With r²SCAN molecular dynamics, we obtain for one impact of a neutral 25 eV Ne atom on clean Mo(110) surface (normal incidence, aimed 0.1 Å from the topmost Mo atom, impact parameters 0.10 Å to top-layer Mo and 1.47 Å to Mo lying 2.1 Å below the top, slab temperature 0 K) (remark: one trajectory, not a mean) a max. Ne depth relative to the highest host atom (positive below, negative above) of -1.24 angstrom, a minimum over time of the distance from the projectile to the nearest Mo atom of 1.30 angstrom and a maximum recoil energy of any Mo target atom of 12.03 eV.